First-principles data

At the r2SCAN level, Gd_Al in AlN (neutral) shows a Gd-N bond length (3 nearest N atoms) of 2.18 Å, a longitudinal force constant Φ_L(Gd–N) for the 3 N atoms nearest to Gd of 12.2 eV/Å², a d(Gd–N) for the 4th nearest N atom of 2.22 Å and a spring constant along the line from gadolinium to the 4th closest nitrogen atom of 9.6 eV/Å².